With PBEsol on HSE06 geometries, we obtain for N on O's site next to Zn on In's site in bixbyite In2O3 (Ia-3) (charge -1, spin 1/2, on the In site with 6 O at a mean 2.19 Å, about C1 symmetry, nucleus: In with 5 O at 2.15 to 2.28 Å and 1 N at 2.16 Å, 2.16 Å from the atom with the most spin) an e²Qq/h of ¹¹⁵In of -116 MHz and an integrated spin magnetization in the atom's Voronoi volume of -0.004 electrons.
With r²SCAN, we obtain for W dopant on the Si sublattice at the C core of the 90° Shockley partial on the basal plane in hexagonal CSi (P6₃mc) (4H polytype, Burgers vector 1/3⟨1-100⟩, line along ⟨11-20⟩, glide plane (0001), core structure: glide set, with the single-period reconstruction, one defect per 12.3 Å of line) a shortest interatomic distance from W in the bulk crystal (charge state +1) of 1.98 Å, a q_Löwdin(W), bulk, defect charge +1 of 1.18 e and a local magnetic moment of W in the bulk host, charge state +1 (Hirshfeld partitioning) of 0.67 μB.
With r²SCAN, we obtain for chlorine diffusion along the Σ5 (210)[001] symmetric tilt grain boundary in fcc rhodium (remark: this method missed its lab check) an E_seg relative to the most stable bulk Rh site (negative = bound) of -1.55 eV.
With PBEsol on rescaled r2SCAN geometries, we obtain for a Brᵢ center in orthorhombic Ni₂Si (Pnma) (Br takes a site of Si and pushes that atom out, under 1 bar each of HBr and H2, if no compound forms) (remark: not checked against measurements; the whole cell distorts with the interstitial, so it may depend much on the cell's size; the small cell strains the interstitial, raising its energy) a log10 of the equilibrium concentration of dissolved Br in atoms per host atom at 100 °C of -108.5, a log10 of the equilibrium concentration of dissolved Br in atoms per host atom at 400 °C of -62.4 and a log10 of the equilibrium concentration of dissolved Br in atoms per host atom at 800 °C of -40.9.
With RPBE//rev-vdW-DF2, we obtain for adsorbed SiH₂Cl on the silicon-terminated (111) surface of C54-phase TiSi₂ already bearing 5.9 iodine adatoms per square nanometer (1.36 nm² cell) (remark: the same calculation in rev-vdW-DF2 missed its lab check on clean surfaces; the layer has a lower arrangement that the search missed) a formation energy relative to SiH₄(g), HCl(g) and H₂(g) of 0.15 eV and an adsorption energy difference from the bare surface (positive if weaker) of 0.84 eV.
With r2SCAN+rVV10, we obtain for the removal of one surface atom as GeF4(g) on surface formed by adsorbing HF on bare rutile GeO₂(110) at an areal density of 5.6 nm⁻² (1.07 nm² cell) (remark: not checked against measurements; an upper bound; sensitive to the slab's thickness) an E_removal (easiest site found, any ligands from the surface) of 5.33 eV.
With ωB97X-D3(BJ), we obtain for the gas-phase ligand exchange AlHCl₂ + AlH₃ → 2 AlH₂Cl a length of the new aluminum–hydrogen bond in the reaction product of 1.57 Å, a Mayer bond order of the new Al-H bond in the product of 0.95, a length of the new aluminum–chlorine bond in the reaction product of 2.10 Å, a Mayer bond order of the new Al-Cl bond in the product of 1.18 and a Hirshfeld charge of the aluminum atom in the product of 0.52 e.
Calculations on SiMe3Cl adsorbed on α-quartz SiO2(0001) with 9.7 F per nm² (coverage 0.70 per nm², intact) with r2SCAN+rVV10 yield a sum of the net atomic Bader charges over the adsorbate of 0.04 e and a vacuum energy level shift on adsorption of -0.34 eV.